[PBEsol] CaAu2 (space group I4/mmm): ΔEf = -0.63 eV atom⁻¹
[r²SCAN] RhPtAlSi (space group P21): magnetic moment per atom = 0.00 μ_B/atom
[HSE06] HfSnS3 (space group R-3): calculated smallest direct band-gap energy Eg,dir = 1.73 eV
[r²SCAN+rVV10] IrAsSe (space group Pmn21): atomic volume = 18.2 A^3/atom
[r²SCAN+rVV10, from the optical spectrum] Ba2PdTe4 (space group Immm): plasma frequency ωp of the free electrons = 3.73 eV
[PBEsol, at 300 K with vibrations] LiRh2Sb (space group Fm-3m): atomic volume at 300 K with phonon contributions (PBEsol) = 14.38 A^3/atom
[at 0 K, r²SCAN+rVV10] chalcopyrite MgSiP2 (space group I-42d): maximum clamped Pockels coefficient r^S = 2.68 pm/V, n³r^S in the optimum orientation = 57.5 pm/V, maximum clamped EO figure of merit n³r/εr (εr in the field direction) = 5.72 pm/V
[AMSET (r²SCAN's bands fitted to HSE06's, with spin-orbit coupling)] ordered PbZr0.25Ti0.75O3 (space group I4mm), temperature: 300, bands: hse06, carriers: holes, doping: 19: S (AMSET, p = 10¹⁹ cm⁻³, T = 300 K) = 238 μV/K, AMSET-calculated p-type power factor maximized over carrier concentration at 300 K = 11.6 μW/(cm K²), peak p-type ZT at 300 K with an assumed lattice thermal conductivity = 0.26
[r²SCAN] Cr2Ti3CN4 (space group Immm): magnetic moment per atom = 0.00 μ_B/atom
[r²SCAN] Sr3YCu3O8 (space group I4mm): site magnetic moment (max.) = 0.68 μB, μ_0M_s = 0.00 T, abs(P(EF)) = 0.0 %, min(E_non-FM) − EFM = -45 meV per magnetic atom
[HSE06] AsPSe3 (space group R3m): calculated smallest direct band-gap energy Eg,dir = 0.78 eV
[r²SCAN+rVV10] Cd2NF (space group I41/amd): magnetic moment per atom = 0.00 μ_B/atom